Computed values

HSE gives Ta replacing Al (TaAl) in α-Al2O3 (R-3c, rhombohedral) (charge -3, spin 1/2, about C1 symmetry, nucleus: Al with 3 O at 1.83 to 1.93 Å, 2.54 Å from the atom with the most spin) (remark: this charge is never the stable one; the isotropic part lacks core polarization) a smallest-magnitude principal value of the ²⁷Al hyperfine tensor of -8.61 MHz, an intermediate-magnitude principal value of the ²⁷Al hyperfine tensor of -17.5 MHz and a largest-magnitude principal component of A(²⁷Al) of -26.0 MHz. r2SCAN on HSE06 geometries gives Ta replacing Si (TaSi) in 4H-SiC (4H polytype, charge 0, spin 1/2, on the quasi-cubic site of Si, about C1 symmetry, nucleus: Ta with 5 C at 2.02 to 2.92 Å, part of the defect and with the most spin) (remark: transition-metal guests' couplings missed their lab check; not fully relaxed; the orbital term is left out, and may be large; the isotropic part lacks core polarization; in a test radical the isotropic part was over 25% off the all-electron value) a dipolar hyperfine coupling constant of ¹⁸¹Ta (T in A∥ = a_iso + 2T) of -36.2 MHz. HISS predicts that Ga vacancy near the interface of coherently strained Al0.5Ga0.5N on GaN(0001) (3.5 Å into the Al0.5Ga0.5N from interface 2, the N face, (000-1), of GaN against Al0.5Ga0.5N, at a site bonded to 4 N, Fermi level at the VBM of GaN, against α-Ga) (remark: one site in one model; a hybrid's energy for a metal is a doubtful reference; not checked against measurements) has a formation energy of the 0 charge state of 8.08 eV, a formation energy of the -1 charge state of 9.58 eV, a formation energy of the -2 charge state of 11.65 eV and a formation energy of the -3 charge state of 14.14 eV. r2SCAN+rVV10 gives the reaction N-H* + InMe3 → N-InMe2* + CH4 (first ligand exchange) on amorphous Si3N4 with 4.3 NH2 and 4.3 NH per nm² (1.16 nm² cell) (remark: one patch of a glass that a learned potential made) a computed thin-slab band gap with surface states for the starting surface of 3.74 eV and a computed gap between the highest occupied and lowest unoccupied levels of the thin slab at the transition state (surface states included) of 3.48 eV. r2SCAN+rVV10 gives the band of the bend of CH bonded to two C and Ir (the 6th highest in wavenumber of 6 such; 3 modes per cell) at the reacting site after the step RuCp2 → Ru(C5H5)* + C5H5* on Ir(111) surface with a (2×2) overlayer of O in fcc hollows at 0.25 ML coverage (1.0 nm² cell) (remark: not checked against measurements; the product may have lower forms) an integrated IR absorption intensity per cell, polarised along the surface normal of 7.9 km/mol. harmonic transition-state theory on rev-vdW-DF2 predicts that the reaction Mo(CH2CHCH2)Cp(CO)2* → Mo(CH2CHCH2)(CO)2* + (Cp)* on Mo(110) precovered with 1.1 (Cp) per nm² (1.75 nm² cell) (remark: this method missed its lab check on clean surfaces' barriers; the saddle has no imaginary mode on a rigid slab; a lower path may have been missed; DFT didn't follow the whole path; may be too fast, as any rise to the separated fragments isn't counted) has a decadic logarithm of the reactive sticking coefficient at 300 °C in the absence of blocking by the layer of 0.0. r²SCAN gives F_O in amorphous In-Zn oxide (In:Zn = 1:2) (at an O site originally bonded to Zn at 1.95 Å, Zn at 2.03 Å, In at 2.12 Å, In at 2.51 Å) (remark: a learned potential made the glass; not checked against measurements; one site in one model) a Fermi level, counted upwards from the conduction band minimum, at which the ion takes two electrons and parts into a neutral O vacancy and a distant ion (charge +1) of 0.83 eV. HSE06-D3(BJ)//r2SCAN+rVV10 with a CCSD(T) cluster correction gives the etch step (*O)SiF3 + FNO(g) → *ONO + SiF4(g) (FNO breaking the last Si-O back bond; once the site has reacted with 2 HF) on amorphous SiO2 with 4.1 × 10¹⁴ F atoms/cm² (at the Si that starts bonded to F at 1.56, F at 1.57, F at 1.57 and O at 1.60 Å, whose 1.60 Å bond breaks, 1.45 nm² cell) (remark: r2SCAN+rVV10 missed its lab check on barriers; a better way to the gas may need less; a lower path may exist; one patch of a glass that a learned potential made; one site of one small amorphous model; the surface is metastable, as it has a lower form) an overall Ea (max. rise from any state to a later one, incl. desorption) of 0.62 eV. B3LYP-D4/C-PCM predicts that the intermediate in the aqueous cleavage of the Si-H bond of Si(OSiH3)2(SiH3)-H (a cluster model of silicon's native oxide) by F⁻ with NH4⁺ (3 further explicit waters, etchant at 1 mol/L, its parts already together, associative path; at this point: adduct) has a length of the Si–H bond to the leaving group of 1.482 Å, a d(Si–F) of the new bond of 1.865 Å and a ∠(new ligand–central atom–leaving group) of 86 deg. binary-encounter-Bethe (BEB) theory on G0W0 levels//ωB97X-D3(BJ) predicts that gaseous AlH(CF3) (name: hydrido(trifluoromethyl)aluminium) (remark: not checked against measurements) has an electron collisional ionisation rate coefficient in a Maxwellian plasma with kT_e = 2 eV of 2.2e-16 m³/s, an electron collisional ionisation rate coefficient in a Maxwellian plasma with kT_e = 3 eV of 1.5e-15 m³/s, an electron collisional ionisation rate coefficient in a Maxwellian plasma with kT_e = 5 eV of 9.6e-15 m³/s and an electron collisional ionisation rate coefficient in a Maxwellian plasma with kT_e = 10 eV of 5.1e-14 m³/s. RPBE//rev-vdW-DF2 predicts that the dissociation of adsorbed Al(CH3)3 into adsorbed Al(CH3)2 and CH3 on mixed Al/Co-terminated CoAl(110) precovered with 14.3 aluminum atoms per nm² (0.91 nm² cell) (remark: this method puts whole depositions too far uphill; an adsorbed state may be short-lived; it may split as it lands) has an energy change of the surface reaction, each species adsorbed on its own of -0.47 eV. ωB97M-V//r2SCAN+rVV10 predicts that the etch reaction GaF3(s) + 3 HBr(g) → GaBr3(g) + 3 HF(g) of bulk solid phase of GaF3 (R-3c) (remark: only r2SCAN+rVV10 has a lab check's verdict) has an overall reaction energy per atom removed of 1.16 eV. r²SCAN gives the Ga-H pair (Ga_Sn–H_i) in rutile SnO2 (P42/mnm, tetragonal) (charge 0, Cs symmetry, local vibrational mode: the highest of 4, mainly a stretch of O-H) (remark: the neighbours' giving way would lower it by roughly 2%) a single-mode anharmonic fundamental ν01 of 3233 cm⁻¹, an anharmonic wavenumber of the first overtone of 6224 cm⁻¹, an anharmonic fundamental wavenumber with deuterium substituted for hydrogen of 2399 cm⁻¹, a ν(H)/ν(D) (anharmonic) of 1.348 and a percentage change in wavenumber from harmonic to anharmonic of -6.3 %. r²SCAN gives yttrium at the (10-12)[1-210] symmetric tilt grain boundary in hcp ruthenium (one solute atom per 0.69 nm²) (remark: only its sign was checked against measurements) a Rice-Wang ΔW_sep per solute, no solute migration to a better surface site after cleavage (< 0 embrittling) of -1.00 eV and a change in work of separation per unit area (solute left in its as-cleaved position) of -0.23 J/m2. r2SCAN with half a core hole gives an O atom (neighbours In at 2.12 Å (which has 6 O), In at 2.14 Å (5 O), In at 2.15 Å (6 O)) in amorphous InGaZnO4 of low density (5.24 g/cm³) (defect-free, quenched sample 8, 1 eV broadening, energy scale calibrated to ZnO's measured peak) (remark: such values missed their lab check; a learned potential made the glass) an O K-edge absorption onset at a cross section of 0.25 Mb of 530.95 eV, a center of mass of the O K-edge XAS spectrum between 528 and 548 eV of 538.18 eV, an O K-edge NEXAFS peak position (1st of 2) of 533.1 eV and an O K-edge photoabsorption peak location (no. 2 of 2) of 538.8 eV. r²SCAN predicts that C replacing In (CIn) in InAl3As4 (P-43m, cubic) (an ordered alloy) has a C–As nearest-neighbour bond length for charge +1 of 2.11 Å, a distance of the C atom from the lattice site, charge +1 of 0.03 Å, a C–As nearest-neighbour bond length for charge 0 of 2.17 Å, a distance of the C atom from the lattice site, charge 0 of 0.02 Å, a C–As nearest-neighbour bond length for charge -1 of 2.24 Å and a distance of the C atom from the lattice site, charge -1 of 0.01 Å. HSE06 at r2SCAN's lattice predicts that the B-Sc pair (BGa–ScGa) in hexagonal GaN (charge +1, Cs symmetry) has an average B–N bond length over 3 bonds to the defect B of 1.513 Å. r2SCAN-D4//ωB97X-D3(BJ) predicts that the metathesis reaction MoH3Cl2 + SiH4 → MoH4Cl + SiH3Cl in the gas phase (remark: not checked against measurements; the saddle lies below the separated products; a lower saddle may exist) has an enthalpy of the doublet transition state relative to the separated reactants at 298 K of 62.4 kJ/mol. HSE06 ΔSCF on r2SCAN+rVV10 geometries gives a C atom (in C4F5; bonded to 2 C, and to Si of the surface) of reacted hexafluorobutadiene (split into C4F5 (on Si) and F (on Si)) on 2×1-reconstructed Si(100) slab with both atoms of every dimer singly F-terminated (coverage 0.85 per nm²) (remark: its lab check passed, but had no case like this; other products may be lower) a C 1s core ionization energy (relative to the vacuum level of the surface with no adsorbate, calibrated using one experimental peak) of 290.91 eV. r2SCAN-D4/SMD//B3LYP-D4 with no outer waters and a literature proton hydration energy gives the reaction [Fe(C6H6O7)(H2O)3](aq) ⇌ [Fe(C6H5O7)(H2O)3]⁻(aq) + H⁺(aq) (ligand, in any protonation state: citrate) (remark: the same calculation in ωB97M-V/SMD missed its lab check; the method's mean absolute error on like measurements is 4.0 log units) an acidity constant pK_a at 25 °C of 4.3. r²SCAN gives a regular Si-O bond near the interface of monoclinic HfO2(001) on amorphous SiO2 (0.6 Å into the amorphous SiO2 from interface 1, total charge 0, reaction: Si-O + NH3 → Si-NH2 + H-O) (remark: one path at one site in one model; the bonds that change differ from those named; not checked against measurements) an energy change of the reaction (products minus reactants) of 0.33 eV. r2SCAN+rVV10 predicts that the reaction Zn(CH3)2(g) → ZnCH3* + CH3* (dissociative adsorption; ZnCH3 goes to the P atom and CH3 to the Ga atom) at two bonded surface atoms (bare Ga and bare P) on bare GaP (110) surface (1.25 nm² cell) (remark: its k-points omit Γ, so the gap may be too wide) has a computed thin-slab band gap with surface states for the starting surface of 1.87 eV. HSE06 on r2SCAN geometries gives an O atom (bonded to 2 In and 1 Ga at 1.90 to 2.29 Å) in non-crystalline In-Ga oxide of metal composition In:Ga = 3:1 (defect-free, quenched sample 6) (remark: such values missed their lab check; a learned potential made the glass) an electric quadrupole coupling constant C_Q of the O-17 nucleus of 5.05 MHz. PBEsol on HSE06 geometries gives the Cu-Li pair (CuZn–LiZn) in wurtzite ZnO (charge 0, spin 1, about Cs symmetry, nucleus: O with 1 Cu at 1.90 Å and 3 Zn at 2.02 to 2.04 Å, 1.9 Å from the atom with the most spin, mean of 2 alike) a Fermi contact hyperfine coupling a_iso of ¹⁷O of -15.7 MHz, an anisotropic ¹⁷O hyperfine coupling constant b (A∥ = a + 2b) of -13.0 MHz, an oxygen-17 quadrupole coupling constant (QCC) of -2.95 MHz and a local spin population from Voronoi analysis of 0.193 electrons.